0.5 ML O(3-fold hollow)/Mo(110)-(2×1), surface Mo atom (bonded to H, O and 10 Mo, and to As of the adsorbate; 1.1 Å below the adsorbate-free surface's top heavy atom; one of 2 alike) beside reacted AsH3 (split into AsH (on Mo) and 2 × H (on Mo)), adsorbed at an areal density of 0.89/nm² by r2SCAN on r2SCAN+rVV10 geometries (remark: other products may be lower) → Bader atomic charge q(Mo) in the electronic ground state 0.59 e, atoms-in-molecules (AIM) charge on Mo with the core vacancy present and its charge counted 0.11 e